Simulation summary

DFT-r2SCAN run on SrSO4 [I41/a] finished: ρ = 3.98 g/cm³, energy relative to competing phases = 36 meV per atom, crystal binding energy relative to isolated atoms = 5.07 eV/atom [experiment: SrSO4 (celestine, Pnma): density = 3.96 g/cm³]
DFT-PBE run on MnO2 [Fd-3m] finished: ρ = 4.36 g/cm³, energy relative to competing phases = 49 meV per atom, crystal binding energy relative to isolated atoms = 5.01 eV/atom [experiment: MnO2 (phase not stated): density = 5026 kg/m³, or 5.026 g/cm³ (298 K); MnO2 (tetragonal, P42/mnm): cohesive energy = 4.4716 eV per atom (0 K)]
DFT-PBEsol run on UAsS [P4/nmm] finished: ρ = 10.01 g/cm³, density of states at the Fermi level = 1.90 per eV per atom [experiment: density = 9.326 g/cm³ (PbFCl type, X-ray diffraction)]
DFT-r2SCAN run on KLuHgF6 [Imm2] finished: ΔH_f = -3.15 eV/atom